Crystal & Symmetry & Case & Method & Result \\
\hline
LiBa$_{2}$ReN$_{4}$ & No. 11 & - & r²SCAN & calculated energy gap 2.19 eV \\
BaHg$_{2}$Pb$_{2}$ & No. 139 & - & r²SCAN & atomic volume 32.7 Å³ per atom \\
Na2Ni12As7 & P-6 & double counting: fixed, kelvin: 600 & PBEsol+DMFT at 600 K with a fixed double counting, paramagnetic & DMFT bandgap E$_{g}$ in the PM phase 0.0 eV; DMFT mass enhancement 1.3; Sommerfeld constant per formula unit calculated within DMFT 33.3 mJ/(mol K²); maximum single-axis long-lived local moment of the paramagnetic phase from DMFT 0.1 Bohr magnetons; largest instantaneous local magnetic moment along one axis from DMFT 1.01 Bohr magnetons \\
OsCl$_{4}$ & No. 139 & - & r²SCAN+rVV10 & maximum local magnetic moment 1.64 Bohr magnetons; magnetization 0.00 T; absolute value of the spin polarization at E$_{F}$ 0.0 %; energy of the lowest non-ferromagnetic order relative to the ferromagnetic state -25.2 meV per magnetic atom \\
Pt$_{2}$Te$_{3}$ & No. 166 & - & r²SCAN+rVV10 & formation energy from the elements -0.41 eV per atom \\
Th$_{2}$AsI$_{2}$ & No. 166 & - & PBE & total magnetic moment per atom 0.00 μB per atom \\
HfP$_{2}$ & No. 62 & - & r²SCAN & calculated energy gap 0.00 eV \\
RbNaPdH$_{2}$ & No. 129 & - & HSE06 & calculated minimum direct energy gap 1.65 eV \\